First-principles data

Task: estimate the rev-vdW-DF2 result for an ordered monolayer of the sulfonic acid C10H5F17O3S (R-SO3H → RSO3* + H*, R = 1H,1H,2H,2H-perfluorodecyl, H* on a surface anion) on hexagonal La2O3, clean (0001) surface (surface density 2.99 molecules per nm², 2 in each cell) (remark: this kind of calculation missed its lab check; such changes were mostly too negative; includes a rearrangement of the surface).
Answer: work function shift ΔΦ on coating (vacuum-level step, excluding band bending) -0.46 eV

Task: estimate the optB88-vdW on rev-vdW-DF2 geometries result for an ordered monolayer of the thiol C6H6S (R-SH → RS* + H*, R = phenyl, H* on a surface anion) on pristine (100) face of MgO (surface density 3.25 molecules per nm², 2 in each cell) (remark: this kind of calculation missed its lab check; such changes were mostly too negative; protons moved, so the layer isn't quite the equation's product).
Answer: work function shift ΔΦ on coating (vacuum-level step, excluding band bending) 0.55 eV

Q: What does rev-vdW-DF2 give for an ordered monolayer of the thiol C12H10S (R-SH → RS* + ½ H2, R = biphenyl-4-yl) on bare Rh(111) (4.02 molecules per nm², 2 per cell) (remark: this kind of calculation missed its lab check; such changes were mostly too negative)?
A: The work function change upon coating is -1.81 eV.

Q: What does optB88-vdW on rev-vdW-DF2 geometries give for an ordered monolayer of the carboxylic acid C7HF5O2 (R-COOH → RCOO* + ½ H2, R = pentafluorophenyl) on clean iridium (111) surface (surface density 3.14 molecules per nm², 2 in each cell) (remark: this kind of calculation missed its lab check; such changes were mostly too negative; noisy by about 0.05 eV)?
A: The work function change upon coating is -0.29 eV.

Task: estimate the r²SCAN+rVV10 on rev-vdW-DF2 geometries result for an ordered monolayer of the silanetriol C4H12O3Si (O-H* + R-Si(OH)3 → O-Si(OH)2R* + H2O, R = butyl) on hydroxylated wurtzite ZnO(0001), with 5.6 bridging OH per nm² (surface density 3.7 molecules per nm², 2 in each cell) (remark: this kind of calculation missed its lab check; the polar slab has an unscreened field; such changes were mostly too negative; the silanes aren't cross-linked; protons moved, so the layer isn't quite the equation's product; includes a rearrangement of the surface).
Answer: work function shift ΔΦ on coating (vacuum-level step, excluding band bending) 2.23 eV

Q: What does optB88-vdW on rev-vdW-DF2 geometries give for an ordered monolayer of the carboxylic acid C9H18O2 (R-COOH → RCOO* + H*, R = octyl, H* on a surface anion) on pristine (10-10) face of GaN (surface density 2.43 molecules per nm², 2 in each cell) (remark: this kind of calculation missed its lab check; such changes were mostly too negative)?
A: The work function shift ΔΦ on coating (vacuum-level step, excluding band bending) is -1.17 eV.

Q: What does BEEF-vdW on rev-vdW-DF2 geometries give for an ordered monolayer of the alkyne C12H5F17 (Ge-H* + R-C≡CH → Ge-CH=CHR*, R = 1H,1H,2H,2H-perfluorodecyl) on hydrogen-terminated germanium (111) surface with a single hydrogen atom on every outermost germanium atom (surface density 2.89 molecules per nm², 2 in each cell) (remark: this kind of calculation missed its lab check; such changes were mostly too negative)?
A: The work function shift ΔΦ on coating (vacuum-level step, excluding band bending) is 0.93 eV.

Task: estimate the r²SCAN+rVV10 on rev-vdW-DF2 geometries result for an ordered monolayer of the carboxylic acid C19H38O2 (R-COOH → RCOO* + H*, R = octadecyl, H* on a surface anion) on bare tetragonal SrTiO3(001), TiO2-ended (surface density 3.3 molecules per nm², 1 in each cell) (remark: this kind of calculation missed its lab check; such changes were mostly too negative).
Answer: work function shift ΔΦ on coating (vacuum-level step, excluding band bending) -0.90 eV

Task: estimate the BEEF-vdW on rev-vdW-DF2 geometries result for an ordered monolayer of the amine C10H6F17N (R-NH2 → RNH2*, R = 1H,1H,2H,2H-perfluorodecyl) on clean cobalt (0001) surface (surface density 3.17 molecules per nm², 1 in each cell) (remark: this kind of calculation missed its lab check; such changes were mostly too negative).
Answer: work function change upon coating -1.23 eV

Q: What does optB88-vdW on rev-vdW-DF2 geometries give for an ordered monolayer of the carboxylic acid C12H24O3 (R-COOH → RCOO* + H*, R = 11-hydroxyundecyl, H* on a surface anion) on bare AlN(10-10) (2.59 molecules per nm², 2 per cell) (remark: this kind of calculation missed its lab check; such changes were mostly too negative)?
A: The work function shift ΔΦ on coating (vacuum-level step, excluding band bending) is -1.30 eV.

Task: estimate the r²SCAN+rVV10 on rev-vdW-DF2 geometries result for an ordered monolayer of the sulfonic acid C10H5F17O3S (R-SO3H → RSO3* + ½ H2, R = 1H,1H,2H,2H-perfluorodecyl) on pristine (110) face of RuAl (surface density 2.28 molecules per nm², 2 in each cell) (remark: this kind of calculation missed its lab check; r2SCAN+rVV10's magnetism here may be an artefact; such changes were mostly too negative).
Answer: work function change upon coating -0.31 eV

Task: estimate the rev-vdW-DF2 result for an ordered monolayer of the thiol C7H8S (R-SH → RS* + ½ H2, R = benzyl) on clean silver (111) surface (surface density 4.63 molecules per nm², 2 in each cell) (remark: this kind of calculation missed its lab check; without the metal adatoms that real thiolates bind; such changes were mostly too negative).
Answer: work function change upon coating -0.70 eV

Task: estimate the BEEF-vdW on rev-vdW-DF2 geometries result for an ordered monolayer of the amine C4H11N (R-NH2 → RNH2*, R = butyl) on pristine (100) face of ZrN (surface density 3.18 molecules per nm², 1 in each cell) (remark: this kind of calculation missed its lab check; such changes were mostly too negative; its size may be too small, as electrons can leak through the layer).
Answer: work function change upon coating -0.63 eV

Q: What does optB88-vdW on rev-vdW-DF2 geometries give for an ordered monolayer of the phosphonic acid C11H25O4P (R-PO(OH)2 → RPO3H* + ½ H2, R = 11-hydroxyundecyl) on bare NiAl(110) (3.46 molecules per nm², 2 per cell) (remark: this kind of calculation missed its lab check; such changes were mostly too negative; noisy by about 0.05 eV)?
A: The work function change upon coating is -1.20 eV.

Task: estimate the rev-vdW-DF2 result for an ordered monolayer of the carboxylic acid C3H6O2 (R-COOH → RCOO* + ½ H2, R = ethyl) on clean nickel (111) surface (surface density 4.81 molecules per nm², 1 in each cell) (remark: this kind of calculation missed its lab check; such changes were mostly too negative).
Answer: work function change upon coating -1.54 eV

Q: What does BEEF-vdW on rev-vdW-DF2 geometries give for an ordered monolayer of the carboxylic acid C12H24O3 (R-COOH → RCOO* + H*, R = 11-hydroxyundecyl, H* on a surface anion) on bare rutile SnO2(110) (3.11 molecules per nm², 2 per cell) (remark: this kind of calculation missed its lab check; sensitive to the slab's thickness; such changes were mostly too negative)?
A: The work function shift ΔΦ on coating (vacuum-level step, excluding band bending) is -2.43 eV.

Task: estimate the optB88-vdW on rev-vdW-DF2 geometries result for an ordered monolayer of the amine C8H19N (R-NH2 → RNH2*, R = octyl) on bare Au(111) (5.49 molecules per nm², 2 per cell) (remark: this kind of calculation missed its lab check; such changes were mostly too negative; noisy by about 0.05 eV; without the herringbone reconstruction; not every molecule is bonded to the surface).
Answer: work function change upon coating -2.12 eV

Q: What does optB88-vdW on rev-vdW-DF2 geometries give for an ordered monolayer of the thiol C6H6S (R-SH → RS* + ½ H2, R = phenyl) on bare WC(0001), ending in W (3.9 molecules per nm², 2 per cell) (remark: this kind of calculation missed its lab check; such changes were mostly too negative; noisy by about 0.05 eV; a ring has leant over, and binds through its carbons)?
A: The work function change upon coating is -1.90 eV.

Q: What does optB88-vdW on rev-vdW-DF2 geometries give for an ordered monolayer of the amine C18H39N (R-NH2 → RNH2*, R = octadecyl) on clean ruthenium (0001) surface (surface density 5.29 molecules per nm², 1 in each cell) (remark: this kind of calculation missed its lab check; such changes were mostly too negative; noisy by about 0.05 eV)?
A: The work function change upon coating is -3.17 eV.

Q: What does r²SCAN+rVV10 on rev-vdW-DF2 geometries give for an ordered monolayer of the carboxylic acid C9H18O2 (R-COOH → RCOO* + H*, R = octyl, H* on a surface anion) on pristine (110) face of RuO2 (surface density 5.1 molecules per nm², 2 in each cell) (remark: this kind of calculation missed its lab check; r2SCAN+rVV10's magnetism here may be an artefact; such changes were mostly too negative; not every molecule is bonded to the surface; protons moved, so the layer isn't quite the equation's product; without spin, though the layer may be magnetic)?
A: The work function change upon coating is -1.20 eV.

Task: estimate the rev-vdW-DF2 result for an ordered monolayer of the carboxylic acid C13H26O2 (R-COOH → RCOO* + ½ H2, R = dodecyl) on bare CoSi2(111), ending in a Si-Co-Si trilayer (surface density 3.28 molecules per nm², 2 in each cell) (remark: this kind of calculation missed its lab check; such changes were mostly too negative).
Answer: work function change upon coating -2.26 eV

Task: estimate the optB88-vdW on rev-vdW-DF2 geometries result for an ordered monolayer of the carboxylic acid C7H5F9O2 (R-COOH → RCOO* + ½ H2, R = 1H,1H,2H,2H-perfluorohexyl) on clean copper (100) surface (surface density 3.16 molecules per nm², 1 in each cell) (remark: this kind of calculation missed its lab check; such changes were mostly too negative; noisy by about 0.05 eV).
Answer: work function change upon coating 0.65 eV

Q: What does rev-vdW-DF2 give for an ordered monolayer of the alcohol C10H5F17O (R-OH → RO* + ½ H2, R = 1H,1H,2H,2H-perfluorodecyl) on clean tungsten (110) surface (surface density 2.36 molecules per nm², 1 in each cell) (remark: this kind of calculation missed its lab check; such changes were mostly too negative)?
A: The work function change upon coating is -0.87 eV.

Q: What does rev-vdW-DF2 give for an ordered monolayer of the amine C12H27N (R-NH2 → RNH2*, R = dodecyl) on bare monoclinic ZrO2(001) substrate (surface density 3.73 molecules per nm², 1 in each cell) (remark: this kind of calculation missed its lab check; such changes were mostly too negative; the surface may rebuild to a lower form)?
A: The work function shift ΔΦ on coating (vacuum-level step, excluding band bending) is -2.32 eV.

Task: estimate the optB88-vdW on rev-vdW-DF2 geometries result for an ordered monolayer of the phosphonic acid C2H7O3P (R-PO(OH)2 → RPO3H* + ½ H2, R = ethyl) on bare Al(111) (4.15 molecules per nm², 2 per cell) (remark: this kind of calculation missed its lab check; such changes were mostly too negative; noisy by about 0.05 eV; a thicker slab binds a little more weakly).
Answer: work function change upon coating -1.82 eV

Q: What does rev-vdW-DF2 give for an ordered monolayer of the phosphonic acid C18H39O3P (R-PO(OH)2 → RPO3H* + ½ H2, R = octadecyl) on clean palladium (111) surface (surface density 3.81 molecules per nm², 1 in each cell) (remark: this kind of calculation missed its lab check; r2SCAN+rVV10's magnetism here may be an artefact; such changes were mostly too negative)?
A: The work function change upon coating is -1.21 eV.